orthorhombic AIS, point defect Fe_In | r²SCAN, against HSE06's band edges | acceptor level position above Ev 1.51 eV | ionization energy of the deepest defect level, measured from the nearer band edge 0.09 eV
Sc3Zr4N8 (space group P-1), (1-11) surface | DFT (r2SCAN) | surface formation energy 1.44 J m⁻²